Relaxed structures from a DFT study of Cu at the Σ5 (310)[001] symmetric tilt grain boundary in bcc W

They can include metastable forms and reference structures, such as a clean host or a free molecule. Learned potentials proposed many of the starting structures, and made any amorphous part.

A periodic cell (CuW130), relaxed in r2SCAN with the first 15 atoms held:
131
Lattice="7.9225 5.0106 0 -7.9225 5.0106 0 0 0 26.6772" pbc="T T T"
W -6.338 4.475 0
W -3.169 4.475 0
W 0 4.475 0
W 3.169 4.476 0
W 6.338 4.475 0
W 0.373 1.506 1.23
W -4.381 6.518 1.23
W -1.212 6.517 1.23
W 1.957 6.517 1.23
W 5.126 6.517 1.23
W -0.372 1.506 25.447
W -5.125 6.518 25.447
W -1.957 6.517 25.447
W 1.212 6.517 25.447
W 4.381 6.517 25.447
W -4.465 3.512 2.137
W -1.297 3.513 2.137
W 1.873 3.513 2.137
W 5.042 3.513 2.138
W 0.289 8.523 2.139
W -6.046 5.497 3.151
W -2.877 5.499 3.152
W 0.292 5.497 3.152
W 3.462 5.498 3.153
W 6.63 5.497 3.153
W -2.883 2.509 4.162
W 0.286 2.509 4.161
W 3.455 2.51 4.161
W -1.298 7.52 4.161
W 1.871 7.521 4.163
W -4.476 4.506 5.144
W -1.307 4.508 5.146
W 1.863 4.508 5.146
W 5.032 4.507 5.148
W 0.278 9.517 5.149
W -1.311 1.498 6.142
W 1.858 1.497 6.136
W -2.895 6.51 6.14
W 0.276 6.511 6.138
W 3.446 6.509 6.144
W 0.266 3.504 7.144
W -2.9 3.501 7.152
W 3.44 3.505 7.15
W -1.314 8.517 7.152
W 1.856 8.514 7.155
W -4.494 5.499 8.132
W -1.332 5.512 8.14
W 1.849 5.513 8.143
W 0.261 0.494 8.15
W 5.017 5.504 8.154
W -1.332 2.486 9.134
W 1.837 2.493 9.108
W -2.908 7.507 9.136
W 0.262 7.505 9.136
W 3.432 7.502 9.143
W -2.919 4.505 10.143
W 0.214 4.541 10.094
W 3.423 4.517 10.141
W -6.088 4.504 10.151
W 6.594 4.509 10.154
W -4.513 6.478 11.063
W 0.232 1.473 11.167
W -1.348 6.505 11.176
W 1.848 6.509 11.175
W 5.005 6.49 11.188
W 1.716 3.582 11.931
W -4.429 3.492 12.095
W -1.282 3.488 12.081
W 5.079 3.505 12.108
W 0.303 8.479 12.086
Cu 3.169 2.361 13.339
W 3.166 5.439 13.339
W -6.392 5.463 13.335
W -3.118 5.462 13.341
W -0.017 5.545 13.329
W 6.352 5.545 13.348
W -5.082 3.494 14.582
W -1.891 3.469 14.591
W 1.258 3.507 14.569
W -0.306 8.5 14.595
W 4.619 3.585 14.747
W -0.241 1.497 15.5
W -1.821 6.485 15.509
W 1.328 6.493 15.488
W 4.485 6.511 15.502
W -4.999 6.479 15.614
W -6.591 4.507 16.533
W -3.421 4.506 16.526
W -0.259 4.511 16.524
W 2.911 4.519 16.536
W 6.121 4.542 16.582
W -1.847 2.496 17.542
W 1.323 2.498 17.541
W -0.254 7.499 17.543
W 2.905 7.503 17.535
W -3.423 7.505 17.569
W -0.255 0.503 18.537
W -5.016 5.5 18.545
W -1.848 5.506 18.526
W 1.318 5.505 18.523
W 4.487 5.514 18.534
W -3.442 3.505 19.522
W -0.272 3.507 19.525
W 2.897 3.506 19.527
W -1.852 8.516 19.532
W 1.315 8.513 19.525
W -1.861 1.501 20.54
W 1.31 1.5 20.537
W -3.443 6.507 20.541
W -0.275 6.509 20.536
W 2.891 6.51 20.534
W -5.033 4.506 21.533
W -1.865 4.507 21.527
W 1.303 4.508 21.529
W 4.473 4.508 21.53
W -0.28 9.519 21.531
W -3.458 2.509 22.515
W -0.289 2.509 22.516
W 2.881 2.51 22.517
W -1.873 7.519 22.517
W 1.296 7.52 22.516
W -6.632 5.498 23.525
W -3.463 5.497 23.526
W -0.294 5.497 23.524
W 2.875 5.498 23.524
W 6.044 5.498 23.526
W -5.044 3.512 24.542
W -1.875 3.513 24.539
W 1.293 3.512 24.541
W 4.462 3.512 24.54
W -0.29 8.523 24.541

A periodic cell (CuW129), relaxed in r2SCAN with the first 15 atoms held:
130
Lattice="7.9225 5.0106 0 -7.9225 5.0106 0 0 0 26.6772" pbc="T T T"
W -6.338 4.475 0
W -3.169 4.475 0
W 0 4.475 0
W 3.169 4.476 0
W 6.338 4.475 0
W 0.373 1.506 1.23
W -4.381 6.518 1.23
W -1.212 6.517 1.23
W 1.957 6.517 1.23
W 5.126 6.517 1.23
W -0.372 1.506 25.447
W -5.125 6.518 25.447
W -1.957 6.517 25.447
W 1.212 6.517 25.447
W 4.381 6.517 25.447
W -4.461 3.516 2.152
W -1.292 3.517 2.152
W 1.877 3.516 2.153
W 5.046 3.516 2.151
W 0.293 8.527 2.155
W -6.041 5.503 3.168
W -2.872 5.505 3.173
W 0.297 5.503 3.168
W 3.466 5.503 3.17
W 6.635 5.503 3.169
W -2.875 2.516 4.182
W 0.293 2.516 4.184
W 3.463 2.514 4.181
W -1.29 7.526 4.182
W 1.879 7.527 4.182
W -4.465 4.515 5.173
W -1.298 4.516 5.174
W 1.87 4.516 5.173
W 5.042 4.514 5.173
W 0.289 9.524 5.177
W -1.298 1.506 6.171
W 1.87 1.507 6.169
W -2.883 6.521 6.187
W 0.283 6.518 6.17
W 3.457 6.517 6.17
W -2.883 3.514 7.185
W 0.283 3.513 7.188
W 3.455 3.508 7.178
W -1.303 8.523 7.188
W 1.866 8.523 7.186
W 0.278 0.505 8.182
W -4.474 5.517 8.182
W -1.311 5.525 8.192
W 1.855 5.518 8.177
W 5.034 5.518 8.184
W -1.304 2.502 9.175
W 1.863 2.499 9.17
W -2.894 7.535 9.221
W 0.271 7.512 9.181
W 3.453 7.519 9.172
W 3.412 4.545 10.136
W -6.069 4.521 10.181
W -2.888 4.521 10.193
W 0.263 4.53 10.193
W 6.615 4.525 10.197
W 0.272 1.496 11.202
W -4.49 6.496 11.201
W -1.361 6.543 11.25
W 1.847 6.511 11.194
W 5.017 6.47 11.215
Cu 4.914 3.579 11.982
W -4.419 3.494 12.099
W -1.236 3.485 12.107
W 1.953 3.513 12.092
W 0.332 8.516 12.107
W -6.325 5.529 13.336
W -3.158 5.509 13.311
W -0.002 5.539 13.333
W 3.181 5.55 13.337
W 6.313 5.483 13.366
W 4.484 3.464 14.497
W -5.094 3.491 14.567
W -1.932 3.49 14.572
W 1.218 3.482 14.552
W -0.32 8.497 14.581
W -5.009 6.509 15.446
W -0.28 1.477 15.464
W -1.849 6.49 15.473
W 1.317 6.487 15.479
W 4.489 6.489 15.473
W -6.613 4.514 16.496
W -3.449 4.509 16.495
W -0.273 4.506 16.493
W 2.91 4.493 16.455
W 6.052 4.496 16.488
W -1.867 2.482 17.505
W 1.308 2.489 17.499
W -3.448 7.496 17.493
W -0.279 7.494 17.511
W 2.888 7.491 17.506
W -0.284 0.49 18.491
W -5.037 5.503 18.491
W -1.869 5.498 18.495
W 1.303 5.498 18.493
W 4.47 5.496 18.489
W -3.457 3.498 19.492
W -0.286 3.498 19.49
W 2.883 3.501 19.483
W -1.873 8.507 19.492
W 1.297 8.511 19.493
W -1.874 1.493 20.506
W 1.294 1.493 20.506
W -3.458 6.504 20.505
W -0.289 6.503 20.507
W 2.88 6.503 20.507
W -5.046 4.504 21.504
W -1.876 4.503 21.505
W 1.294 4.502 21.504
W 4.461 4.503 21.503
W -0.293 9.515 21.504
W -3.467 2.506 22.496
W -0.298 2.507 22.495
W 2.871 2.507 22.494
W -1.883 7.517 22.496
W 1.286 7.516 22.495
W -6.637 5.497 23.509
W -3.468 5.497 23.509
W -0.299 5.497 23.51
W 2.87 5.497 23.509
W 6.039 5.498 23.509
W -5.05 3.513 24.527
W -1.881 3.513 24.526
W 1.288 3.512 24.526
W 4.458 3.513 24.526
W -0.296 8.523 24.527

A periodic cell (CuW129), relaxed in r2SCAN with the first 15 atoms held:
130
Lattice="7.9225 5.0106 0 -7.9225 5.0106 0 0 0 26.6772" pbc="T T T"
W -6.338 4.475 0
W -3.169 4.475 0
W 0 4.475 0
W 3.169 4.476 0
W 6.338 4.475 0
W 0.373 1.506 1.23
W -4.381 6.518 1.23
W -1.212 6.517 1.23
W 1.957 6.517 1.23
W 5.126 6.517 1.23
W -0.372 1.506 25.447
W -5.125 6.518 25.447
W -1.957 6.517 25.447
W 1.212 6.517 25.447
W 4.381 6.517 25.447
W -4.453 3.511 2.151
W -1.284 3.511 2.154
W 1.886 3.511 2.151
W 5.054 3.512 2.151
W 0.3 8.523 2.151
W -6.03 5.498 3.167
W -2.862 5.496 3.165
W 0.309 5.496 3.165
W 3.478 5.497 3.166
W 6.646 5.495 3.167
W -2.86 2.505 4.18
W 0.308 2.505 4.179
W 3.476 2.506 4.182
W -1.276 7.515 4.18
W 1.893 7.518 4.18
W -4.448 4.503 5.17
W -1.278 4.505 5.179
W 1.89 4.504 5.168
W 5.061 4.503 5.17
W 0.306 9.513 5.172
W -1.275 1.492 6.166
W 1.896 1.493 6.168
W -2.858 6.503 6.164
W 0.309 6.503 6.163
W 3.478 6.502 6.168
W -2.857 3.498 7.176
W 0.311 3.497 7.178
W 3.477 3.498 7.18
W -1.275 8.509 7.181
W 1.895 8.509 7.18
W 0.305 0.493 8.182
W -4.448 5.497 8.179
W -1.277 5.513 8.204
W 1.893 5.496 8.176
W 5.062 5.504 8.177
W -1.273 2.48 9.17
W 1.899 2.482 9.169
W -2.869 7.506 9.16
W 0.318 7.499 9.166
W 3.482 7.494 9.167
W -6.034 4.511 10.182
W -2.86 4.494 10.167
W 0.322 4.494 10.172
W 3.492 4.505 10.188
W 6.658 4.482 10.18
Cu -1.315 6.423 11.13
W 0.301 1.496 11.21
W -4.413 6.494 11.195
W 1.847 6.489 11.179
W 5.044 6.486 11.2
W -4.385 3.493 12.096
W -1.216 3.549 12.093
W 1.973 3.499 12.108
W 5.191 3.451 12.129
W 0.388 8.483 12.11
W 6.331 5.533 13.323
W -0.003 5.634 13.349
W 3.178 5.557 13.324
W -6.355 5.529 13.353
W -3.222 5.516 13.383
W 1.186 3.544 14.544
W 4.373 3.516 14.544
W -5.129 3.495 14.563
W -1.959 3.499 14.564
W -0.375 8.525 14.563
W -0.305 1.505 15.474
W -5.061 6.513 15.473
W -1.891 6.52 15.459
W 1.276 6.51 15.483
W 4.446 6.509 15.485
W -6.647 4.528 16.5
W -3.478 4.525 16.495
W -0.318 4.531 16.493
W 2.853 4.524 16.49
W 6.024 4.527 16.496
W -1.898 2.503 17.51
W 1.27 2.506 17.503
W -3.484 7.513 17.503
W -0.315 7.517 17.505
W 2.857 7.515 17.512
W -0.312 0.505 18.498
W -5.066 5.516 18.497
W -1.897 5.517 18.495
W 1.273 5.516 18.498
W 4.442 5.513 18.498
W -3.48 3.512 19.496
W -0.312 3.514 19.494
W 2.856 3.513 19.494
W -1.897 8.523 19.494
W 1.272 8.524 19.496
W -1.896 1.505 20.511
W 1.272 1.505 20.508
W -3.481 6.515 20.509
W -0.311 6.516 20.509
W 2.857 6.516 20.51
W -5.063 4.513 21.507
W -1.894 4.514 21.507
W 1.275 4.512 21.507
W 4.444 4.512 21.506
W -0.31 9.524 21.507
W -3.481 2.513 22.498
W -0.312 2.514 22.497
W 2.857 2.513 22.498
W -1.897 7.524 22.497
W 1.272 7.524 22.497
W -6.646 5.502 23.511
W -3.477 5.502 23.511
W -0.308 5.502 23.511
W 2.86 5.502 23.511
W 6.029 5.502 23.511
W -5.055 3.515 24.527
W -1.887 3.515 24.528
W 1.282 3.515 24.528
W 4.451 3.515 24.528
W -0.302 8.525 24.527

A periodic cell (CuW129), relaxed in r2SCAN with the first 15 atoms held:
130
Lattice="7.9225 5.0106 0 -7.9225 5.0106 0 0 0 26.6772" pbc="T T T"
W -6.338 4.475 0
W -3.169 4.475 0
W 0 4.475 0
W 3.169 4.476 0
W 6.338 4.475 0
W 0.373 1.506 1.23
W -4.381 6.518 1.23
W -1.212 6.517 1.23
W 1.957 6.517 1.23
W 5.126 6.517 1.23
W -0.372 1.506 25.447
W -5.125 6.518 25.447
W -1.957 6.517 25.447
W 1.212 6.517 25.447
W 4.381 6.517 25.447
W -1.283 3.513 2.15
W -4.452 3.513 2.15
W 1.886 3.513 2.151
W 5.055 3.514 2.15
W 0.301 8.524 2.152
W -6.028 5.499 3.168
W -2.859 5.5 3.166
W 0.31 5.499 3.168
W 3.479 5.5 3.168
W 6.648 5.5 3.166
W -2.856 2.511 4.18
W 0.312 2.509 4.181
W 3.481 2.51 4.18
W -1.272 7.522 4.181
W 1.898 7.52 4.181
W -4.443 4.508 5.169
W -1.274 4.508 5.169
W 1.896 4.51 5.17
W 5.065 4.51 5.169
W 0.311 9.519 5.172
W -1.268 1.498 6.167
W 1.9 1.5 6.169
W -2.853 6.511 6.165
W 0.318 6.511 6.169
W 3.486 6.511 6.171
W -2.851 3.506 7.185
W 0.32 3.506 7.181
W 3.488 3.505 7.182
W -1.268 8.516 7.185
W 1.903 8.517 7.182
W 0.319 0.494 8.183
W -4.436 5.507 8.174
W -1.267 5.506 8.173
W 1.901 5.51 8.181
W 5.068 5.508 8.18
W -1.261 2.49 9.164
W 1.903 2.499 9.169
W -2.854 7.504 9.167
W 0.323 7.509 9.174
W 3.49 7.511 9.182
W -6.011 4.519 10.186
W -2.837 4.517 10.181
W 0.328 4.516 10.182
W 3.489 4.517 10.185
W 6.651 4.516 10.185
W 0.303 1.486 11.2
W -4.434 6.489 11.181
W -1.264 6.49 11.181
W 1.905 6.505 11.21
W 5.057 6.505 11.207
W -4.304 3.547 12.149
W -1.186 3.483 12.117
W 1.987 3.479 12.117
W 5.143 3.478 12.112
W 0.387 8.507 12.114
W -6.309 5.511 13.318
W 3.163 5.523 13.335
W 6.341 5.523 13.342
Cu -3.148 5.765 13.324
W -0.033 5.513 13.359
W -2.039 3.548 14.529
W -5.155 3.482 14.56
W 1.194 3.496 14.563
W 4.362 3.476 14.564
W -0.404 8.488 14.56
W -0.325 1.494 15.467
W -5.077 6.489 15.493
W -1.909 6.489 15.496
W 1.277 6.497 15.476
W 4.447 6.505 15.47
W -6.668 4.516 16.495
W -3.505 4.517 16.498
W -0.331 4.519 16.49
W 2.853 4.516 16.491
W 6.015 4.517 16.492
W -1.906 2.5 17.496
W 1.262 2.498 17.502
W -3.484 7.504 17.51
W -0.319 7.508 17.509
W 2.845 7.5 17.514
W -0.319 0.498 18.495
W -5.074 5.505 18.504
W -1.905 5.507 18.503
W 1.262 5.504 18.494
W 4.435 5.507 18.497
W -3.488 3.506 19.492
W -0.32 3.505 19.495
W 2.851 3.505 19.491
W -1.905 8.516 19.495
W 1.263 8.516 19.496
W -1.902 1.5 20.506
W 1.266 1.5 20.508
W -3.486 6.51 20.512
W -0.316 6.51 20.509
W 2.852 6.508 20.51
W -5.067 4.507 21.508
W -1.897 4.507 21.507
W 1.271 4.508 21.505
W 4.44 4.509 21.508
W -0.314 9.519 21.506
W -3.484 2.51 22.497
W -0.316 2.509 22.497
W 2.853 2.51 22.497
W -1.9 7.52 22.497
W 1.269 7.519 22.497
W -6.648 5.499 23.509
W -3.48 5.499 23.511
W -0.311 5.499 23.51
W 2.858 5.5 23.511
W 6.027 5.5 23.51
W -5.058 3.513 24.528
W -1.889 3.513 24.528
W 1.28 3.513 24.526
W 4.449 3.514 24.527
W -0.304 8.523 24.526

A periodic cell (CuW129), relaxed in r2SCAN with the first 15 atoms held:
130
Lattice="7.9225 5.0106 0 -7.9225 5.0106 0 0 0 26.6772" pbc="T T T"
W -6.338 4.475 0
W -3.169 4.475 0
W 0 4.475 0
W 3.169 4.476 0
W 6.338 4.475 0
W 0.373 1.506 1.23
W -4.381 6.518 1.23
W -1.212 6.517 1.23
W 1.957 6.517 1.23
W 5.126 6.517 1.23
W -0.372 1.506 25.447
W -5.125 6.518 25.447
W -1.957 6.517 25.447
W 1.212 6.517 25.447
W 4.381 6.517 25.447
W -1.285 3.513 2.149
W 5.052 3.513 2.149
W 0.299 8.522 2.147
W -4.454 3.513 2.151
W 1.883 3.515 2.151
W -6.031 5.5 3.167
W -2.862 5.497 3.165
W 0.305 5.497 3.164
W 3.475 5.498 3.168
W 6.644 5.498 3.167
W -2.861 2.507 4.18
W 0.305 2.508 4.18
W 3.477 2.509 4.178
W -1.277 7.522 4.188
W 1.892 7.519 4.178
W -4.45 4.505 5.17
W -1.281 4.506 5.169
W 1.89 4.506 5.17
W 5.058 4.506 5.166
W 0.303 9.515 5.162
W -1.279 1.496 6.166
W 1.894 1.499 6.163
W -2.863 6.51 6.165
W 0.306 6.506 6.162
W 3.473 6.508 6.164
W -2.863 3.505 7.179
W 0.304 3.507 7.181
W 3.475 3.501 7.181
W -1.277 8.522 7.211
W 1.89 8.511 7.178
W 0.314 0.505 8.152
W -4.45 5.504 8.175
W -1.282 5.496 8.178
W 1.886 5.504 8.175
W 5.053 5.507 8.177
W -1.283 2.453 9.182
W 1.884 2.492 9.164
W -2.868 7.504 9.17
W 0.313 7.491 9.156
W 3.477 7.499 9.165
Cu 6.693 4.518 10.09
W -6.075 4.52 10.167
W -2.878 4.513 10.176
W 0.306 4.513 10.177
W 3.497 4.52 10.171
W 0.288 1.492 11.2
W -4.459 6.508 11.191
W -1.29 6.518 11.164
W 1.867 6.507 11.193
W 5.041 6.497 11.21
W -4.408 3.498 12.094
W -1.229 3.499 12.1
W 1.952 3.497 12.101
W 5.124 3.497 12.077
W 0.337 8.518 12.093
W -6.345 5.514 13.33
W -3.17 5.535 13.323
W -0.001 5.55 13.33
W 6.33 5.525 13.338
W 3.17 5.551 13.327
W 4.391 3.486 14.531
W -5.119 3.486 14.565
W -1.953 3.497 14.565
W 1.219 3.497 14.557
W -0.363 8.49 14.56
W -0.296 1.484 15.471
W -5.051 6.496 15.473
W -1.883 6.497 15.479
W 1.289 6.496 15.483
W 4.46 6.491 15.479
W -6.64 4.512 16.495
W -3.472 4.511 16.495
W -0.303 4.511 16.494
W 2.87 4.51 16.493
W 6.036 4.51 16.496
W -1.888 2.489 17.508
W 1.28 2.49 17.505
W -3.474 7.501 17.502
W -0.303 7.501 17.508
W 2.867 7.501 17.51
W -0.303 0.492 18.495
W -5.057 5.502 18.497
W -1.887 5.502 18.498
W 1.283 5.501 18.496
W 4.452 5.501 18.496
W -3.473 3.501 19.495
W -0.305 3.501 19.494
W 2.865 3.501 19.495
W -1.889 8.511 19.495
W 1.28 8.511 19.495
W -1.889 1.495 20.51
W 1.279 1.495 20.509
W -3.474 6.506 20.508
W -0.305 6.506 20.51
W 2.864 6.505 20.51
W -5.058 4.505 21.507
W -1.889 4.505 21.508
W 1.28 4.505 21.506
W 4.449 4.505 21.507
W -0.304 9.516 21.506
W -3.477 2.507 22.497
W -0.308 2.507 22.497
W 2.861 2.507 22.497
W -1.892 7.518 22.497
W 1.277 7.517 22.497
W -6.643 5.498 23.511
W -3.475 5.498 23.511
W -0.306 5.497 23.511
W 2.863 5.497 23.511
W 6.032 5.498 23.511
W -5.054 3.512 24.527
W -1.886 3.512 24.528
W 1.283 3.512 24.527
W 4.452 3.512 24.527
W -0.301 8.523 24.528

A periodic cell (CuW130), relaxed in r2SCAN with the first 15 atoms held:
131
Lattice="7.9225 5.0106 0 -7.9225 5.0106 0 0 0 26.6772" pbc="T T T"
W -6.338 4.475 0
W -3.169 4.475 0
W 0 4.475 0
W 3.169 4.476 0
W 6.338 4.475 0
W 0.373 1.506 1.23
W -4.381 6.518 1.23
W -1.212 6.517 1.23
W 1.957 6.517 1.23
W 5.126 6.517 1.23
W -0.372 1.506 25.447
W -5.125 6.518 25.447
W -1.957 6.517 25.447
W 1.212 6.517 25.447
W 4.381 6.517 25.447
W -4.433 3.501 2.136
W -1.265 3.501 2.139
W 1.904 3.502 2.137
W 5.074 3.502 2.137
W 0.32 8.512 2.138
W -5.997 5.482 3.148
W 6.679 5.481 3.149
W -2.829 5.483 3.151
W 0.34 5.481 3.152
W 3.509 5.482 3.15
W -2.811 2.486 4.163
W 0.357 2.486 4.162
W 3.526 2.486 4.161
W -1.226 7.496 4.159
W 1.942 7.496 4.161
W -4.386 4.475 5.139
W -1.217 4.48 5.146
W 1.949 4.479 5.144
W 5.12 4.477 5.14
W 0.368 9.488 5.143
W -1.201 1.464 6.135
W 1.968 1.462 6.135
W -2.784 6.473 6.139
W 0.383 6.471 6.145
W 3.551 6.471 6.14
W 3.565 3.467 7.143
W -1.177 8.476 7.144
W -2.768 3.459 7.154
W 0.395 3.462 7.155
W 1.987 8.471 7.152
W 0.415 0.44 8.135
W 5.156 5.448 8.127
W -4.336 5.45 8.121
W -1.174 5.459 8.15
W 1.98 5.458 8.146
W -1.161 2.449 9.121
W 2.007 2.447 9.112
W 3.593 7.444 9.129
W -2.724 7.47 9.108
W 0.43 7.451 9.147
W -5.856 4.428 10.132
W 6.784 4.44 10.141
W 3.563 4.458 10.142
W -2.72 4.435 10.163
W 0.413 4.443 10.181
W -4.23 6.516 11.005
W 0.456 1.367 11.107
W 5.177 6.38 11.07
W 1.977 6.435 11.162
W -1.157 6.464 11.167
W 2.053 3.382 12.147
W 5.21 3.508 12.104
W -4.124 3.235 12.184
W -1.043 3.356 12.163
W 0.578 8.535 12.16
Cu -5.408 5.304 12.642
W -2.946 5.541 13.223
W 0.037 5.53 13.31
W 3.076 5.538 13.384
W 5.96 5.702 13.474
W 0.594 0.992 13.727
W 4.262 3.487 14.554
W -5.29 3.611 14.557
W -2.003 3.559 14.595
W 1.153 3.566 14.625
W -0.535 8.567 14.557
W -5.215 6.527 15.464
W -1.986 6.53 15.492
W 1.171 6.581 15.492
W 4.296 6.591 15.53
W -0.546 1.602 15.775
W 5.871 4.532 16.549
W -6.805 4.569 16.528
W -3.608 4.573 16.494
W 2.763 4.571 16.53
W -0.407 4.581 16.56
W -3.592 7.536 17.525
W -0.421 7.551 17.536
W 2.739 7.563 17.536
W -2.045 2.57 17.6
W 1.193 2.556 17.574
W -5.162 5.549 18.52
W -1.992 5.549 18.526
W 4.335 5.547 18.539
W 1.183 5.557 18.529
W -0.417 0.529 18.574
W -0.393 3.549 19.545
W 2.78 3.54 19.526
W -3.582 3.553 19.533
W -1.986 8.545 19.525
W 1.181 8.554 19.524
W -1.971 1.53 20.547
W 1.205 1.531 20.541
W -3.553 6.541 20.534
W -0.384 6.543 20.534
W 2.784 6.541 20.538
W -5.124 4.534 21.53
W -1.952 4.535 21.532
W 1.22 4.536 21.531
W 4.386 4.533 21.531
W -0.367 9.541 21.539
W -3.531 2.533 22.519
W -0.358 2.53 22.52
W 2.811 2.529 22.516
W -1.944 7.539 22.515
W 1.224 7.542 22.516
W -6.679 5.513 23.526
W -3.51 5.514 23.524
W -0.34 5.513 23.523
W 2.828 5.513 23.525
W 5.997 5.513 23.527
W -5.075 3.52 24.538
W -1.905 3.519 24.539
W 1.265 3.52 24.538
W 4.434 3.519 24.538
W -0.32 8.529 24.541

A slab (CuW129), relaxed in r2SCAN with the first 15 atoms held:
130
Lattice="7.9225 5.0106 0 -7.9225 5.0106 0 0 0 37.97" pbc="T T F"
W -0.352 1.51 18.25
W -5.105 6.521 18.25
W -1.937 6.521 18.25
W 1.232 6.521 18.25
W 4.401 6.521 18.25
W -6.332 4.482 19.484
W -3.163 4.482 19.484
W 0.006 4.482 19.484
W 3.174 4.482 19.484
W 6.343 4.482 19.484
W 0.369 1.511 20.71
W -4.384 6.522 20.71
W -1.216 6.522 20.71
W 1.953 6.522 20.71
W 5.122 6.522 20.71
W -6.629 5.439 6.496
W -3.459 5.439 6.496
W -0.291 5.439 6.496
W 2.878 5.439 6.496
W 6.047 5.439 6.496
W -5.047 3.554 7.308
W -1.878 3.554 7.308
W 1.291 3.554 7.308
W 4.46 3.554 7.308
W -0.293 8.565 7.308
W -0.291 1.514 8.281
W -5.045 6.524 8.281
W -1.876 6.524 8.281
W 1.293 6.524 8.281
W 4.462 6.524 8.281
W -6.628 4.502 9.32
W -3.459 4.502 9.32
W -0.29 4.502 9.32
W 2.879 4.502 9.32
W 6.048 4.502 9.32
W -1.874 2.494 10.306
W 1.295 2.494 10.306
W -3.459 7.504 10.306
W -0.29 7.504 10.306
W 2.879 7.504 10.306
W -0.293 0.5 11.309
W -5.046 5.511 11.309
W -1.877 5.511 11.309
W 1.292 5.511 11.309
W 4.46 5.511 11.309
W -3.465 3.511 12.31
W -0.296 3.511 12.31
W 2.873 3.511 12.31
W -1.88 8.521 12.31
W 1.289 8.521 12.31
W -1.874 1.505 13.316
W 1.295 1.505 13.316
W -3.459 6.516 13.316
W -0.29 6.516 13.316
W 2.879 6.516 13.316
W -5.042 4.515 14.317
W -1.873 4.515 14.317
W 1.296 4.515 14.317
W 4.465 4.515 14.317
W -0.289 9.525 14.317
W -3.462 2.517 15.303
W -0.293 2.517 15.304
W 2.876 2.517 15.304
W -1.877 7.527 15.304
W 1.292 7.527 15.304
W -6.629 5.504 16.316
W -3.46 5.504 16.316
W -0.292 5.504 16.316
W 2.877 5.504 16.316
W 6.047 5.504 16.316
W -5.04 3.517 17.336
W -1.871 3.518 17.336
W 1.298 3.517 17.337
W 4.467 3.518 17.337
W -0.286 8.528 17.336
W -4.455 3.519 21.63
W -1.286 3.519 21.63
W 1.883 3.518 21.632
W 5.051 3.518 21.631
W 0.298 8.529 21.632
W -6.035 5.505 22.648
W 0.302 5.504 22.648
W 6.641 5.505 22.65
W -2.867 5.505 22.653
W 3.471 5.505 22.65
W -2.866 2.515 23.659
W 0.303 2.516 23.66
W 3.472 2.514 23.66
W -1.281 7.525 23.66
W 1.888 7.527 23.659
W -4.452 4.509 24.647
W -1.285 4.509 24.647
W 5.054 4.512 24.65
W 1.884 4.514 24.651
W 0.302 9.524 24.651
W -1.286 1.504 25.649
W 1.884 1.505 25.643
W 0.299 6.515 25.643
W 3.47 6.515 25.649
W -2.87 6.514 25.658
W -2.864 3.506 26.66
W 0.307 3.507 26.66
W 3.478 3.506 26.654
W -1.286 8.517 26.654
W 1.886 8.518 26.659
W -4.448 5.503 27.645
W -1.282 5.502 27.645
W 0.306 0.489 27.652
W 1.887 5.5 27.651
W 5.058 5.499 27.662
W -1.283 2.499 28.645
W 1.894 2.487 28.638
W 0.295 7.497 28.638
W 3.473 7.509 28.645
W -2.867 7.512 28.674
W -6.055 4.51 29.693
W -2.868 4.514 29.699
W 0.315 4.511 29.697
W 3.45 4.534 29.661
W 6.654 4.534 29.661
W 0.297 1.556 30.649
W -4.499 6.523 30.603
W -1.24 6.531 30.599
W 1.887 6.568 30.649
W 5.054 6.531 30.671
Cu 5.048 3.479 31.388
W -4.433 3.413 31.467
W -1.299 3.412 31.467
W 1.926 3.466 31.462
W 0.266 8.482 31.46
